compound & symmetry & functional & result & experimental value \\
\hline
Ga4Al2O9 & C2/m & HSE06 & computed E$_g$^dir 4.83 eV; computed E$_g$ (with SOC) 4.79 eV & - \\
ZrGe$_2$O$_6$ & P-31m, no. 162 & HSE06 & computed E$_g$^dir 5.50 eV & - \\
CeNiB$_2$O$_6$ & R-3, no. 148 & r2SCAN+U & computed E$_g$^dir 1.53 eV & - \\
Al$_4$CdSb$_4$S & R3m, no. 160 & HSE06 & computed E$_g$^dir 1.35 eV & - \\
Zr$_3$HfO$_8$ & I-42m, no. 121 & PBE0 & computed E$_g$^dir 6.64 eV; computed E$_g$ (with SOC) 6.62 eV; density ρ 7.21 g/cc; formation energy ΔE$_{cp}$ relative to the most competing phases 36 meV/atom & - \\
Ga$_2$MgSiN$_4$ & Pmn2$_1$, no. 31 & HSE06 & computed E$_g$^dir 4.58 eV & - \\
rhombohedral BFO & - & r2SCANh & computed E$_g$^dir 3.27 eV; computed E$_g$ (with SOC) 3.11 eV; density ρ 8.37 g/cc; formation energy ΔE$_{cp}$ relative to the most competing phases 10 meV/atom & density 8.4 g/cm³ \\
Zn$_2$GeSe$_4$ & I-42m, no. 121 & r2SCAN+rVV10 & computed E$_g$^dir 1.99 eV & - \\
AlGaTe$_3$ & Cc, no. 9 & HSE06 & computed E$_g$^dir 1.84 eV & - \\
InMg$_2$PN$_4$ & Pmn2$_1$, no. 31 & HSE06 & computed E$_g$^dir 3.29 eV; computed E$_g$ (with SOC) 3.28 eV; density ρ 4.39 g/cc; formation energy ΔE$_{cp}$ relative to the most competing phases 26 meV/atom & - \\
AlZnAsS & Pmn2$_1$, no. 31 & r2SCANh & computed E$_g$^dir 2.29 eV; computed E$_g$ (with SOC) 2.26 eV; density ρ 3.91 g/cc; formation energy ΔE$_{cp}$ relative to the most competing phases 11 meV/atom & - \\
GeSiTe$_3$ & P2$_1$/c, no. 14 & HSE06 & computed E$_g$^dir 1.46 eV & - \\
Ca$_3$SrSiN$_4$ & I4$_1$/a, no. 88 & HSE06 & computed E$_g$^dir 2.63 eV; computed E$_g$ (with SOC) 2.38 eV; density ρ 3.41 g/cc; formation energy ΔE$_{cp}$ relative to the most competing phases 52 meV/atom & - \\
Sn$_2$CdBeSb$_4$ & I-42m, no. 121 & HSE06 & computed E$_g$^dir 0.37 eV & - \\
Ca4Ta6O19 & I23 & HSE06 & computed E$_g$^dir 4.33 eV & - \\
AgIn2SbTe2 & I-4m2 & HSE06+D3 & computed E$_g$^dir 0.63 eV; computed E$_g$ (with SOC) 0.39 eV; density ρ 6.04 g/cc; formation energy ΔE$_{cp}$ relative to the most competing phases 26 meV/atom & - \\
Au$_2$SrS$_2$ & I4$_1$/amd, no. 141 & HSEsol & computed E$_g$^dir 2.32 eV; density ρ 7.67 g/cc; formation energy ΔE$_{cp}$ relative to the most competing phases -3 meV/atom & - \\
wurtzite zinc(II) sulfide & - & HSE06 & computed E$_g$^dir 3.35 eV; density ρ 4.05 g/cc; formation energy ΔE$_{cp}$ relative to the most competing phases -602 meV/atom & band gap 3.91 eV (2H, 2 K, gap at Gamma), density 4.09 g/cm³ (wurtzite 2H, X-ray density) \\
H$_3$O$_2$ & C2/c, no. 15 & HSE06 & computed E$_g$^dir 6.49 eV & - \\
BaSc2Se4 & Fd-3m & HSE06 & computed E$_g$^dir 2.68 eV & - \\
MgZn3Se4 & I-42m & HSE06 & computed E$_g$^dir 2.74 eV & - \\
AlGaZnS$_4$ & I-4, no. 82 & HSE06 & computed E$_g$^dir 4.03 eV; density ρ 3.25 g/cc; formation energy ΔE$_{cp}$ relative to the most competing phases 8 meV/atom & - \\
Rh2O3(II)-type indium sesquioxide & - & HSE06 & computed E$_g$^dir 2.48 eV & In2O3 (Ia-3): band gap 2.6 eV \\
SnZrO$_4$ & Cmmm, no. 65 & HSE06 & computed E$_g$^dir 3.94 eV & - \\